Calculated properties

Q: What does PBEsol give for a HfMoO5(100) slab (space group Pmn2_1) (d_slab = 5.7 Å)?
A: The surface energy γ is 0.39 J m-2.

Task: estimate the PET-OMAD-S (machine-learned potential) result for a HfZr2N3(10-10) slab (space group P-3m1) (d_slab = 11.1 Å).
Answer: surface energy γ 2.79 J m-2

Q: What does MACE-MPA-0+D3(BJ) (machine-learned potential) give for a ScCu2AlO4(010) slab (space group C2/m) (d_slab = 7.6 Å)?
A: The surface energy γ is 1.33 J m-2.

Q: What does PBEsol+D3 give for the (110) surface of SrB6 (space group Pm-3m) (5.9 Å film) (remark: doubtful: it includes the strain energy of another functional's geometry)?
A: The surface energy γ is 3.17 J m-2.

Q: What does CHGNet 0.3.0 (machine-learned potential) give for a NbWCN(010) slab (space group Cm) (d_slab = 5.8 Å)?
A: The surface energy γ is 1.70 J m-2.

Q: What does PBEsol give for a HfZrSi2(010) slab (space group Pmc2_1) (d_slab = 15.9 Å) (remark: doubtful: it includes the strain energy of another functional's geometry)?
A: The surface energy γ is 2.54 J m-2.

Task: estimate the r²SCAN result for a HfSiC2(11-20) slab (space group R3m) (d_slab = 8.3 Å).
Answer: surface energy γ 1.64 J m-2

Task: estimate the PET-OMat-S (machine-learned potential) result for the (110) surface of MnZn (space group Pm-3m) (8.3 Å film).
Answer: surface energy γ 1.39 J m-2

Q: What does PBEsol give for a fcc Hf(110) slab (d_slab = 9.4 Å)?
A: The surface energy γ is 1.93 J m-2.

Q: What does PET-MAD-S 1.6 (machine-learned potential) give for the (100) surface of RbLiS (space group P4/nmm) (10.9 Å film)?
A: The surface energy γ is 0.43 J m-2.

Task: estimate the r²SCAN result for a NbMo2(10-10) slab (space group P-3m1) (d_slab = 11.6 Å).
Answer: surface energy γ 3.06 J m-2

Q: What does PET-OMat-S (machine-learned potential) give for a β-SnF2(001) slab (space group P2_12_12_1) (d_slab = 16.5 Å)?
A: The surface energy γ is 0.09 J m-2.

Task: estimate the r²SCAN result for the (001) surface of W2MoSi6 (space group C2/m) (13.4 Å film).
Answer: surface energy γ 2.94 J m-2

Q: What does PET-MAD-S 1.6 (machine-learned potential) give for a Ti4CN(100) slab (space group I-4m2) (d_slab = 8.3 Å)?
A: The surface energy γ is 2.18 J m-2.

Q: What does PET-MAD-S 1.6 (machine-learned potential) give for a hexagonal close-packed Ru(10-10) slab (d_slab = 9.4 Å)?
A: The surface energy γ is 3.03 J m-2.

Q: What does MACE-MPA-0 (machine-learned potential) give for a MoSiC2(11-20) slab (space group P3m1) (d_slab = 6.2 Å)?
A: The surface energy γ is 2.07 J m-2.

Task: estimate the EAM (force field) result for an Ag3Al4(100) slab (space group C2/m) (d_slab = 11.4 Å).
Answer: surface energy γ 1.06 J m-2

Task: estimate the PET-OMat-S (machine-learned potential) result for a RhCo(10-11) slab (space group R-3m) (d_slab = 6.7 Å).
Answer: surface energy γ 2.13 J m-2

Q: What does PBEsol give for a Si5CGe4(100) slab (space group Imm2) (d_slab = 3.7 Å)?
A: The surface energy γ is 0.92 J m-2.

Task: estimate the CHGNet 0.3.0 (machine-learned potential) result for the (0001) surface of Lu (space group P63/mmc) (10.7 Å film).
Answer: surface energy γ 0.69 J m-2

Task: estimate the PET-OMat-S (machine-learned potential) result for a CdHgTe2(110) slab (space group Pmc2_1) (d_slab = 11.9 Å).
Answer: surface energy γ 0.12 J m-2

Q: What does PBE give for a MoNiSi(110) slab (space group F-43m) (d_slab = 7.9 Å)?
A: The surface energy γ is 1.70 J m-2.

Task: estimate the r²SCAN result for an AgCuSn(100) slab (space group I4/mmm) (d_slab = 4.1 Å) (remark: doubtful: it includes the strain energy of another functional's geometry).
Answer: surface energy γ 0.80 J m-2

Q: What does PBE give for a Ga2AlP2As(11-20) slab (space group P3m1) (d_slab = 7.8 Å)?
A: The surface energy γ is 0.71 J m-2.

Task: estimate the r²SCAN result for a hcp Os(10-10) slab (d_slab = 14.2 Å) (remark: doubtful: it includes the strain energy of another functional's geometry).
Answer: surface energy γ 3.75 J m-2

Q: What does PET-OMat-S (machine-learned potential) give for a wurtzite-derived ZnSiN2(100) slab (d_slab = 5.2 Å)?
A: The surface energy γ is 1.60 J m-2.

Task: estimate the r²SCAN result for a HfCoNiSi2(100) slab (space group P4/nmm) (d_slab = 3.7 Å).
Answer: surface energy γ 2.35 J m-2

Task: estimate the LDA result for the (010) surface of SrMgF4 (space group Cmc21) (22.1 Å film) (remark: doubtful: it includes the strain energy of another functional's geometry).
Answer: surface energy γ 0.59 J m-2

Task: estimate the PBE result for a beta-Ge3N4(0001) slab (space group P6_3/m) (d_slab = 4.7 Å).
Answer: surface energy γ 2.00 J m-2

Q: What does PBEsol give for a NiAuCu2In2(11-20) slab (space group P3m1) (d_slab = 4.4 Å)?
A: The surface energy γ is 1.01 J m-2.

Q: What does PBEsol give for a Ga3PAsSb(11-20) slab (space group P3m1) (d_slab = 4.1 Å)?
A: The surface energy γ is 0.50 J m-2.

Task: estimate the PBE result for a PdAu(11-20) slab (space group P-6m2) (d_slab = 8.4 Å) (remark: doubtful: it includes the strain energy of another functional's geometry).
Answer: surface energy γ 1.25 J m-2